Simulation summary

| Compound | Symmetry | System | Method | Remark | Result |
|---|---|---|---|---|---|
| Nb6Co16Ge7 | Fm-3m | - | DFT (r2SCAN) | - | cell volume per atom 13 Å^3/atom |
| Sr8NiN | P-3m1 | - | DFT (r2SCAN) | - | cell volume per atom 42 Å^3/atom |
| MnB4O5N2 | Imm2 | - | DFT (r2SCAN) | - | E<sub>f</sub> -2.0 eV atom⁻¹ |
| Al4 Te9 Tl2 | P-1, no. 2 | - | r2SCAN with spin-orbit coupling | - | VBM spin splitting (r2SCAN) 0.000 meV; Rashba parameter at the VBM (r2SCAN) 0.00 eV Å; conduction-band-edge spin splitting calculated with r²SCAN 0.000 meV; Rashba coupling strength α<sub>R</sub> at the bottom of the conduction band in r2SCAN 0.00 eV Å; valley splitting Δ<sub>v</sub> of the valence band edge at the r²SCAN level 0.000 meV |
| Ac2 Cs1 Cu1 Se4 | Cmcm, no. 63 | compare: mixture | RPBE | - | RPBE equilibrium volume 34.56 Å^3/atom; energy of formation E<sub>f</sub> at the RPBE level -1.533 eV atom⁻¹ |
| Co1 Cu3 O4 | Pmma, no. 51 | - | r2SCAN+U | - | theoretical density 6.37 g/cc; formation energy with respect to competing phases 54 meV per atom |
| FeTe3I2 | Cmcm | - | DFT (r2SCAN) | the magnetic order is undecided | net magnetization 0.0 μ_B/atom |
| B5 Co1 Ni4 | Cmcm, no. 63 | - | DFT (r2SCAN) | - | cell volume per atom 8 Å^3/atom |
| Ag1 Sc1 Te2 | R-3m, no. 166 | - | HSEsol | - | theoretical E<sub>g</sub>^dir 1.65 eV; theoretical density 6.53 g/cc; formation energy with respect to competing phases 66 meV per atom |
| K2CoO2 | Cmcm | - | r2SCAN+rVV10 | - | theoretical density 3.06 g/cc; energy of cohesion 3.80 eV atom⁻¹ |
| Mn2 Ru4 Sn1 V1 | P4/mmm, no. 123 | - | DFT (r2SCAN) | - | shear modulus of elasticity 109 GPa; Young's modulus of elasticity 281 GPa |
| B1 N6 P3 | P1, no. 1 | - | DFT (r2SCAN) | - | net magnetization 0.0 μ_B/atom |